Computed values

Calculations on InSe3 (P1) with r²SCAN+rVV10 yield an In 5s PDOS per atom integrated over occupied states of 1.1, a mean energy of the filled indium 5s states measured from the valence band edge of -6.26 eV, an In 5p PDOS per atom integrated over occupied states of 1.5, a Se 4p PDOS per atom integrated over occupied states of 4.3 and a mean energy of the filled selenium 4p states measured from the valence band edge of -3.02 eV.
Calculations on (NH4)2Fe(SO4)2·6H2O (P21/c) with r²SCAN+U+rVV10 yield a N 2p PDOS per atom integrated over occupied states of 4.2, a mean energy of the filled nitrogen 2p states measured from the valence band edge of -8.88 eV, a H 1s PDOS per atom integrated over occupied states of 0.4, a mean energy of the filled hydrogen 1s states measured from the valence band edge of -9.06 eV, a Fe 3d PDOS per atom integrated over occupied states of 6.2 and a mean energy of the filled iron 3d states measured from the valence band edge of -3.10 eV.
Calculations on scandium zirconium nitride (Sc$_2$ZrN$_3$) (Immm) with r2SCAN yield a Sc 3d PDOS per atom integrated over occupied states of 1.5, a scandium 3d band centre (filled states only, Fermi level at zero) of -4.01 eV, a Zr 4d PDOS per atom integrated over occupied states of 2.3, a zirconium 4d band centre (filled states only, Fermi level at zero) of -4.47 eV, a N 2p PDOS per atom integrated over occupied states of 4.2 and a nitrogen 2p band centre (filled states only, Fermi level at zero) of -4.44 eV.
With r2SCAN, we obtain for the Cu-Au-Zn compound CuAu$_3$Zn (C2/c) a Cu 3d PDOS per atom integrated over occupied states of 9.8, a copper 3d band centre (filled states only, Fermi level at zero) of -2.60 eV, an Au 5d PDOS per atom integrated over occupied states of 9.8, a gold 5d band centre (filled states only, Fermi level at zero) of -4.82 eV, a Zn 3d PDOS per atom integrated over occupied states of 10 and a zinc 3d band centre (filled states only, Fermi level at zero) of -7.81 eV.
With r²SCAN+U, we obtain for lithium thallium plutonium chloride (LiTlPuCl$_5$) (C2/c) a Cl 3p PDOS per atom integrated over occupied states of 5.5 and a mean energy of the filled chlorine 3p states measured from the valence band edge of -2.67 eV.
With r²SCAN+rVV10, we obtain for the Ba-Zn-Bi compound Ba$_2$Zn$_3$Bi$_4$ (Cmce) a Bi 6p PDOS per atom integrated over occupied states of 4.3 and a bismuth 6p band centre (filled states only, Fermi level at zero) of -2.14 eV.
With r2SCAN, we obtain for lithium lanthanum platinum silicide (LiLa$_2$Pt$_4$Si$_3$) (P$\bar{4}$m2) a La 5d PDOS per atom integrated over occupied states of 2.2, a lanthanum 5d band centre (filled states only, Fermi level at zero) of -2.86 eV, a La 4f PDOS per atom integrated over occupied states of 0.2, a lanthanum 4f band centre (filled states only, Fermi level at zero) of -2.31 eV, a Pt 5d PDOS per atom integrated over occupied states of 9.0 and a platinum 5d band centre (filled states only, Fermi level at zero) of -3.91 eV.
With r2SCAN, we obtain for the Ag-Ga-Bi compound Ag$_2$Ga$_2$Bi (I4/mmm) a Bi 6s PDOS per atom integrated over occupied states of 1.9, a bismuth 6s band centre (filled states only, Fermi level at zero) of -10.81 eV, a Bi 6p PDOS per atom integrated over occupied states of 3.3 and a bismuth 6p band centre (filled states only, Fermi level at zero) of -2.73 eV.